First-principles data

Crystal	Space group	Case	Method	Remark	Result	observed
Pt₂Al₂Si	P3̄m1, No. 164	-	rev-vdW-DF2	-	net magnetization 0.00 Bohr magnetons per atom	-
ThB6	Pm-3m	-	r2SCAN meta-GGA	-	ρ 7.12 g/cm³; E_compound − E_competing phases -32 meV per atom; cohesion energy 6.66 eV atom⁻¹; D(EF) 0.21 per eV per atom	density 6.99 g/cm³ (cubic), cohesive energy 6.26 eV per atom (cubic, atomization energy from thermochemical data at 298 K)
NaBiSe₂	Fdd2, No. 43	-	at 0 K, r2SCAN+rVV10	-	largest clamped electro-optic coefficient 71.78 pm/V; maximum clamped electro-optic figure of merit n³r 3874.2 pm/V; maximum clamped electro-optic figure of merit n³r/ε (ε along the field) 91.85 pm/V	-
Li₃HSe	Pm3̄m, No. 221	-	r2SCAN+rVV10	-	heat of formation -1.02 eV atom⁻¹	-
NbSCl	F4̄3m, No. 216	-	vdW-DF-cx	-	heat of formation -1.32 eV atom⁻¹	-
Bi₂Br₃Cl₃	R32, No. 155	-	r2SCAN+rVV10	-	hole effective mass in the heaviest direction 0.42 m0; separation ΔE between the top valence band and the next lower band at the hole band edge 0.72 eV; minimum energy separation to the next conduction band for states near the CBM 0.59 eV; minimum VB1–VB2 splitting over states near the VBM 0.62 eV; larger of the average electron and hole effective masses 0.51 m0; average effective mass m* of the heavier charge carrier relative to that of the lighter one 1.21	-
Nb5V8	R3m	-	DFT (PBE)	-	volume 15.5 Å³ per atom	-
delafossite copper tantalum nitride	-	-	an independent-particle absorption spectrum (r2SCAN+rVV10, shifted to HSE06's gap)	-	birefringence value (Δn) at λ = 589 nm 0.693; index of refraction at 589 nm 4.21; computed offset of the absorption edge above Eg 0.22 eV	-
chromium monophosphide (CrP)	P6̄m2, No. 187	-	r2SCAN meta-GGA	-	ρph(300 K) along the best-conducting direction (r2SCAN) 21.26 uOhm cm; ρ_max/ρ_min over crystal directions in r2SCAN 1.02; r2SCAN electron-phonon resistivity at 77 K in the Ziman approximation 1.73 uOhm cm; temperature coefficient of the phonon-limited resistivity at room temperature 0.41 % per K; r2SCAN Drude scattering time τ at room temperature 12.0 fs; r2SCAN plasma frequency 4.37 eV	-
Zr₂CN	R3̄m, No. 166	-	isotropic Eliashberg theory in r2SCAN	-	superconducting Tc within the isotropic approximation to Eliashberg theory 2.6 K	-
Ti₃ON	Imm2, No. 44	-	r2SCAN meta-GGA	-	ρ 5.15 g/cm³; cohesion energy 6.28 eV atom⁻¹; D(EF) 0.639 per eV per atom	-
NaLi₃Zr₂N₄	P3m1, No. 156	-	r2SCAN meta-GGA	-	ε(0) 35.8	-
LiSrN	P4₂/mmc, No. 131	-	r2SCAN+rVV10	without LO-TO splitting	top zone-centre optical mode 615 1/cm	-
LuThNH₃	P3m1, No. 156	-	r2SCAN meta-GGA	-	logarithmic moment ω_log of the Eliashberg spectral function at the r2SCAN level 15.7 meV; London magnetic penetration depth of the defect-free crystal 88 nm; r2SCAN superconducting coherence length in the clean limit 7 nm; relative spread of the superconducting gap Δk across the Fermi surface in r2SCAN 21 %; electron–phonon coupling constant times mean square phonon energy in r2SCAN 2550 meV²	-
Ir₃AgZn₂Al₂	P4/mmm, No. 123	-	r2SCAN meta-GGA	-	volume 14.0 Å³ per atom	-
Zr₂N	P4₂/mnm, No. 136	-	DFT (PBEsol)	-	phonon-limited electrical resistivity at room temperature in the lowest-resistivity direction 14.17 uOhm cm; resistivity anisotropy ρ_max/ρ_min 2.26; resistivity due to phonon scattering at 77 K, calculated with Ziman's formula 2.27 uOhm cm; temperature coefficient of the phonon-limited resistivity at room temperature 0.42 % per K; Drude relaxation time at room temperature 13.3 fs; PBEsol plasma energy 4.04 eV	-
CsCl-type silver(I) chloride	-	-	r2SCAN+rVV10	-	heat of formation -0.57 eV atom⁻¹	AgCl (Fm-3m): formation enthalpy -127 kJ/mol (298 K)
Na₃Ag₃P₂	R3̄m, No. 166	-	r2SCAN+rVV10	-	electron DOS mass 0.33 m0; lightest principal electron mass 0.14 m0; heaviest principal electron mass 1.35 m0; splitting between the lowest and next conduction bands at the conduction band minimum 1.07 eV; DOS effective mass md* for holes 1.20 m0; smallest principal effective mass of holes 0.41 m0	-
Hf₂NBr₂	P3̄m1, No. 164	-	r2SCAN+rVV10	-	computed energy band gap 0.00 eV	-
HgIn₂O₄	Fd3̄m, No. 227	-	r2SCAN, of the electrons alone, at long wavelengths	-	refr. index 2.363; birefringence 0.000	-
LiMgSn	P-62m	-	DFT (PBEsol)	-	ρ 3.88 g/cm³; D(EF) 0.16 per eV per atom	-
Mg₂ZnGa₂	Fdd2, No. 43	wavelength: 250, thickness: 10	DFT (PBEsol)	-	minimum plasma energy over polarizations 5.78 eV; ωp,mid/ωp,max (principal values) 0.87; reflectivity at 250 nm 82 %; plasmonic quality factor −ε1/ε2 at 250 nm 3.27; lightness L* 93; a* (redness/greenness) 0.00	-
SrMgSn₂O₆	R3, No. 146	-	r2SCAN meta-GGA	-	heat of formation -2.34 eV atom⁻¹	-
Ir₂ZnAl	Fm3̄m, No. 225	-	PBEsol, at 300 K with vibrations	-	finite-temperature volume V at room temperature (DFT-PBEsol, vibrations included) 13.46 Å³ per atom	-
CuGaCl4	P-42c	-	r2SCAN+rVV10	-	computed Kane energy at the minimum direct band gap 0.83 eV	-
half-Heusler ScRhTe	-	-	optB86b-vdW	-	ρ 7.42 g/cm³; E_compound − E_competing phases -58 meV per atom	-
indium orthoborate (InBO₃)	R32, No. 155	-	r2SCAN meta-GGA	-	electronic part of the relative permittivity (εel) 3.44; lowest optical phonon frequency 177 1/cm; top of the phonon spectrum at Γ with the LO–TO correction applied 1379 1/cm; total width Δω of the hyperbolic spectral ranges 353 1/cm	-
KNO3	R3m	-	DD-r2SCANH	-	computed energy band gap 8.61 eV	-
Li₂IrSi	F4̄3m, No. 216	-	r2SCAN meta-GGA	-	ρ 8.02 g/cm³; cohesion energy 4.29 eV atom⁻¹; D(EF) 0.31 per eV per atom	-
Bi2SCl	R-3m	temperature: 300	r2SCAN meta-GGA	-	Seebeck coefficient at zero doping and T = 300 K supported by both carrier scattering models 20 μV K⁻¹	-
Zr₂Be₃Si	P6̄m2, No. 187	-	r2SCAN meta-GGA	-	E_compound − E_competing phases 49 meV per atom; D(EF) 0.37 per eV per atom	-
Rb₂ThBr₆	P2₁/c, No. 14	-	r2SCAN+rVV10	-	maximum phonon frequency ω_max at the Gamma point (no NAC) 194 1/cm; position of the strongest Raman peak between 120 and 400 cm⁻¹ 186 1/cm; scattering efficiency S of the strongest band at Raman shifts from 120 to 400 cm⁻¹ 146.1 10⁻⁹ per cm and steradian; total Raman scattering efficiency in the 120–400 cm⁻¹ range (excluding LO modes) 150.0 10⁻⁹ per cm and steradian; fraction of the full spectrum's integrated Raman intensity due to the strongest line from 120 to 400 cm⁻¹ 29 %	-